Calculated properties

| Crystal | Space group | Case | Theory | Result | experiment |
|---|---|---|---|---|---|
| Ca2AuP | Fm-3m, No. 225 | - | r2SCAN meta-GGA | volumetric mass density 5.658 g cm⁻³; mean distance to the closest neighbouring atom 3.085 Å; a-axis length 7.125 Å; mean bond length between the P site and its 8 nearest neighbours 3.085 Å | - |
| 1T-hafnium(IV) sulfide | - | under uniaxial strain of +1.5% in the [11-20] direction | PET-OMat-S+D3(BJ) (machine-learned potential) | E_strained − E_unstrained 1.910 meV atom⁻¹; uniaxial stress (tension positive) 1.882 GPa | - |
| In2Sc3P4N | Cm, No. 8 | - | DFT (PBEsol) | enthalpy of formation -0.82 eV/atom | - |
| HfTeSe | C2/m, No. 12 | at 6 GPa | SCAN+rVV10 | volume 24.3 Å^3/atom | - |
| Sc3CoNi2 | P4/mmm, No. 123 | - | BLYP | enthalpy of formation -0.55 eV/atom | - |
| rhombohedral trinickel carbide | - | (10-10) plane strained biaxially by +2% | HSEsol | calculated bandgap 0.00 eV | - |
| 6H-SiC | P63mc | +0.8% biaxial strain in the (0001) plane | evGW0@PBEsol | calculated bandgap 2.88 eV | unstrained SiC (6H, P63mc): band gap 3.02 eV (298 K) |
| Tl2HSeBr | P21/m, No. 11 | (001) plane strained biaxially by -1.2% | HSE06 hybrid DFT | calculated direct band gap 2.312 eV | - |
| In2SeS | Cm, No. 8 | under uniaxial strain of -1% in the [010] direction | DD-r2SCANH | calculated direct band gap 2.291 eV | - |
| CaRu2S5O | Cm | - | r2SCAN meta-GGA | aggregate shear-wave velocity VS 3.159 km/s; θD^el 409.6 K | - |
| TiRu2Al3 | P4/mmm, No. 123 | at the lattice parameters of TiCo2Al3 | HISS | calculated bandgap 0.00 eV | - |
| WMoSi2C4 | P3m1 | +2% uniaxial strain along [0001] | r2SCAN meta-GGA | mean lateral strain ε_lat -0.521 % | - |